Computed values

orthorhombic Ho₃Rh₃Ga₈ intermetallic (Immm) by anisotropic Eliashberg theory in r2SCAN -> anisotropic Eliashberg T_c (r2SCAN) 2.7 K